Simulation summary

## 4H-SiC (No. 186), Ru in an interstitial position (Ru$_{i}$), net spin 1 μB at charge +1 and 0 μB at charge 0, in a metastable form at charge +1
DD-r2SCAN results
remark: one charge is never the lowest (negative U)
charge-state transition level (0/+) referenced to the VBM: 1.67 eV
charge-state transition level (0/+) under the CBM: 1.83 eV

## amorphous-phase In$_{2}$O$_{3}$, In atom (with a share of the trapped electrons; neighbours O at 2.08, 2.08, 2.19 and 2.25 Å; nearest metal In at 2.88 Å; 1.7 Å from the defect) at an O vacancy (charge 0; the missing O was bonded to 4 In; nearest metals In at 1.7 Å, In at 2.2 Å, In at 2.3 Å, In at 2.6 Å and In at 3.8 Å)
LAK ΔSCF on r2SCAN geometries results
remark: not checked against measurements; a learned potential made the glass; it may ionize in a larger cell; includes a lasting rearrangement of the glass
indium 3d core-level binding energy minus its mean value in the film without defects: -0.56 eV

## outward diffusion of O at the Si-terminated C49-TiSi$_{2}$(021) surface, axes a < c < b, the most weakly bound atom of an adsorbed layer of 4.9 O atoms/nm² (4 per cell), with the others left on the surface, from its most stable site 2.37 to 4.73 Å deep to that up to 2.37 Å deep
rev-vdW-DF2 results
remark: not checked against measurements; the real surface would probably be partly covered by its own adatoms
overall barrier height excluding zero-point energy: 0.63 eV
shift in activation energy due to zero-point vibrations: -0.03 eV
preexponential factor A at 300 °C: 8e+12 s⁻¹

## wurtzite ZnO (No. 186), Ag-Na pair (Ag$_{Zn}$–Na$_{Zn}$), charge 0, spin 1, about Cs symmetry, nucleus: Zn with 4 O at 1.95 to 1.96 Å, 3.35 Å from the atom with the most spin, mean of 2 alike
r2SCAN on HSE06 geometries results
remark: the sign means little, as η is near 1
quadrupole coupling constant of ⁶⁷Zn: 5.72 MHz

## a free-standing (100) film of 8 cation layers cut from tetragonal (P42/nmc) Hf0.5Zr0.5O2, indexed on a 3.6 × 3.6 × 5.2 Å cell, Hf and Zr in alternate planes, with 3 NH3 taken up on each face per 37 Å² cell
r2SCAN+rVV10 results
remark: not checked against measurements; some molecules are loosely bound and turn easily; sensitive to the arrangement of H; the k-mesh can miss a band edge
average ionization potential of the two surfaces: 4.89 eV
χ (mean of both faces): 0.84 eV
calculated energy gap (counting any surface states): 4.05 eV

## diamond-cubic Ge (Fd-3m), interstitial vanadium (V, which isn't a vacancy), at the measured lattice, charge +1, spin 2, about Td symmetry, nucleus: Ge with 4 Ge at 2.45 Å, 6.33 Å from the atom with the most spin, mean of 24 alike
PBEsol on HSE06 geometries results
remark: not a gapped ground state in this method
N↑ − N↓ in the atom's Voronoi cell: 0.006 electrons

## reaction SiH2Cl2* → SiH2Cl* + Cl* on Si-terminated PtSi(011) (axes b < a < c) precovered with 6.3 Cl per nm², 1.58 nm² cell
rev-vdW-DF2 results
remark: the barrier may be too high, as the path starts above the reactants' lowest state; the surface itself rearranges; the layer rearranges into a higher form than its reference, and a lower one may exist
TS Cl···Si distance (bond cleavage): 2.48 Å
ν‡ (magnitude of the imaginary frequency, fixed slab): 118 cm⁻¹
net QTAIM charge on the adsorbate in the transition state: -0.19 e
ΔE$_{ZPE}$‡ for the forward reaction: -0.09 eV

## monoclinic ZrO$_{2}$ (No. 14), O-site Se (Se$_{O}$), on the O site with 3 Zr neighbours at a mean 2.09 Å, net spin 1 μB at charge +3 and 0 μB at charge +2
r2SCAN results
remark: it has rearranged away from the named sites; one charge is never the lowest (negative U); such values missed their lab check
relaxation energy in charge state +3, from the equilibrium geometry of charge state +2: 0.82 eV
HR factor, q = +3, starting at the q = +2 geometry: 19
accepting-mode phonon energy ħΩ for charge state +3, along the +3/+2 configuration coordinate: 34 meV
relaxation energy in charge state +2, from the equilibrium geometry of charge state +3: 0.92 eV
HR factor, q = +2, starting at the q = +3 geometry: 22
accepting-mode phonon energy ħΩ for charge state +2, along the +3/+2 configuration coordinate: 35 meV